First-principles data

With GGA-PBE, we obtain for a sheet of AsSbSeTe2 a formation energy per atom of -0.11 eV/atom.
Calculations on ZrWSe2Te2 (P2/m) with r2SCAN+rVV10 (remark: doubtful: it includes the strain energy of another functional's geometry) yield a formation energy per atom of -0.63 eV/atom.
With PBE+U, we obtain for the lithium vanadium iron oxide LiV3Fe2O8 (No. 160) a formation energy per atom of -2.23 eV/atom.
Calculations on Pt2GeSi (P21/m) with GGA-PBEsol yield a formation energy per atom of -0.62 eV/atom.
With PBE+D3(BJ), we obtain for Mo2S3Se (P-3m1) (P-3m1 order with 5% unlike pairs) a formation energy per atom of -0.92 eV/atom.
Calculations on ZrTi3Se5Te3 (P3m1) with LDA (remark: doubtful: it includes the strain energy of another functional's geometry) yield a formation energy per atom of -1.02 eV/atom.
Calculations on CuIn2GeO6 (P-6m2) with MACE-MPA-0 (machine-learned potential) yield a formation energy per atom of -1.39 eV/atom.
With GGA-PBE, we obtain for SnGeHfSiO8 (No. 44) (remark: doubtful: it includes the strain energy of another functional's geometry) a formation energy per atom of -2.16 eV/atom.